Computed values

| compound | space group | case | functional | remark | result | experimental value |
|---|---|---|---|---|---|---|
| RbKBiAs | P212121 | - | HSE06 hybrid DFT | - | calculated bandgap energy 1.0 eV | - |
| irarsite (IrAsS) | P2₁3, no. 198 | - | r2SCAN+rVV10 | - | calculated bandgap energy 1.8 eV | - |
| tetragonal K₃Bi₂O₂F₅ | P4/nmm, no. 129 | - | r2SCAN meta-GGA | - | calculated bandgap energy 4.0 eV | - |
| monoclinic lithium vanadium oxide (LiV₃O₆) | C2, no. 5 | - | r2SCAN meta-GGA | - | formation energy from the elements -2.6 eV/atom | - |
| CsAgRe2O8 | P-3m1 | - | HSE06 hybrid DFT | - | calculated bandgap energy 4.8 eV | - |
| rhombohedral lithium copper tin fluoride (LiCuSnF₆) | R3, no. 146 | - | r2SCAN meta-GGA | - | calculated bandgap energy 0.7 eV | - |
| Mn4CrS5 | Cmc21 | - | r2SCAN meta-GGA | - | cell volume per atom 21 Å^3/atom | - |
| K2(NH3)H2 | Amm2 | - | DFT (PBE) | - | formation energy from the elements -0.2 eV/atom | - |
| tetragonal lithium silver gallium telluride (LiAgGa₂Te₄) | I4̄, no. 82 | - | r2SCAN with spin-orbit coupling | - | r2SCAN valence-band split-off energy 0.731 eV; spin splitting at the top of the valence band with the r2SCAN meta-GGA 5 meV; r2SCAN-calculated Rashba SOC parameter α of the VB edge 0.26 eV Å; r2SCAN share of the spin texture along one axis near the VBM 50 %; overall uniaxial spin fraction at the valence band maximum in r²SCAN 50 % | - |
| triclinic LiFeCrVO₇ | P1, no. 1 | - | r2SCAN+U | - | maximum local magnetic moment 3.92 μB; magnetic polarization J 0.00 T; ferromagnetic stabilization energy relative to the lowest competing magnetic order -49.2 meV per magnetic atom | - |
| MnCuP | Pnma | - | HSE06 hybrid DFT | - | HSE06 band gap 0.50 eV | - |
| ScHf2Fe6 | I41/amd | - | r2SCAN meta-GGA | - | maximum local magnetic moment 2.47 μB; magnetic polarization J 0.95 T; absolute spin polarisation at the Fermi level 1 %; ferromagnetic stabilization energy relative to the lowest competing magnetic order 163 meV per magnetic atom | - |
| monoclinic strontium calcium nitride (Sr₂Ca₅N₁₀) | C2/m, no. 12 | nonmagnetic calculation | r2SCAN meta-GGA | - | formation energy from the elements -0.7 eV/atom | - |
| orthorhombic lutetium sesquiselenide | Pbcn, no. 60 | - | r2SCAN+rVV10 | - | formation energy from the elements -2.0 eV/atom | - |
| hexagonal ordered Cs₀.₅Rb₀.₅Se | P6̄2m, no. 189 | - | HSE06 hybrid DFT | - | calculated bandgap energy 2.0 eV | - |
| tetragonal Ce-Pa-Sc compound Ce₃PaSc₂ | I4₁/amd, no. 141 | - | r2SCAN meta-GGA | - | maximum local magnetic moment 0.76 μB; magnetic polarization J 0.00 T; absolute spin polarisation at the Fermi level 0.0 %; ferromagnetic stabilization energy relative to the lowest competing magnetic order -4 meV per magnetic atom | - |
| O3-potassium chromite | - | transition: Néel | r2SCAN+U fit to orders | - | paramagnetic Curie temperature θ_p by total-energy mapping of magnetic orders -19 K | Curie-Weiss temperature = -160 K |
| trigonal calcium nickel carbide (Ca₈NiC) | P3̄m1, no. 164 | - | r2SCAN meta-GGA | - | maximum local magnetic moment 0.60 μB; magnetic polarization J 0.00 T; absolute spin polarisation at the Fermi level 0.0 %; ferromagnetic stabilization energy relative to the lowest competing magnetic order -25 meV per magnetic atom | - |
| trigonal ordered Ta₀.₅Nb₀.₅Te₂ | P3̄m1, no. 164 | - | r2SCAN+D4 | - | net magnetic moment μ 0.0 μ_B/atom | - |
| orthorhombic nickel platinum oxide (Ni₂PtO₄) | Imma, no. 74 | - | r2SCAN+U | - | mass density 8.14 g/cm³ | - |
| monoclinic thulium nickel indium germanide (Tm₄Ni₂InGe₄) | C2/m, no. 12 | - | DFT (PBE) | 4f moments left out | net magnetic moment μ 0.0 μ_B/atom | - |
| trigonal hafnium titanium oxide (HfTi₂O₆) | P3̄, no. 147 | - | r2SCANh | - | cell volume per atom 11 Å^3/atom | - |
| orthorhombic thallium mercury sulfide (Tl₂HgS₂) | Ibam, no. 72 | nonmagnetic calculation | r2SCAN+rVV10 | - | calculated smallest direct gap 0.96 eV | - |
| TlCuF6 | R-3 | - | r2SCAN meta-GGA | - | cell volume per atom 13 Å^3/atom | - |
| CsMgBr3 | P63/mmc | - | r2SCAN+rVV10 | - | mass density 4.15 g/cm³; energy relative to competing phases -40 meV per atom; cohesive energy 3.30 eV/atom | - |
| NiPS | P2/c | - | HSE06 hybrid DFT | - | calculated smallest direct gap 1.79 eV | - |
| orthorhombic thallium copper manganese telluride (TlCuMn₂Te₃) | Amm2, no. 38 | - | a test of r2SCAN+rVV10's magnetic order (no splitting calculated) | - | HSE06-calculated average altermagnetic (AM) splitting of opposite-spin bands 0.000 eV | - |
| tetragonal Re-Al compound ReAl | P4/nmm, no. 129 | - | r2SCAN meta-GGA | - | net magnetic moment μ 0.0 μ_B/atom | - |
| Bi2O3 | Pnma | - | r2SCAN+D4 | - | net magnetic moment μ 0.0 μ_B/atom | - |
| tetragonal thorium platinum antimonide (Th₃Pt₄Sb₄) | I4̄2m, no. 121 | - | HSE06 hybrid DFT | - | calculated smallest direct gap 1.19 eV | - |
| trigonal Hg₃TeCl₄ | P3, no. 143 | - | DFT (PBE) | - | net magnetic moment μ 0.0 μ_B/atom | - |
| GdHfAl6 | I4mm | - | r2SCAN meta-GGA | - | mass density 5.66 g/cm³; energy relative to competing phases 65 meV per atom; cohesive energy 4.37 eV/atom; DOS at E_F 0.25 per eV per atom | - |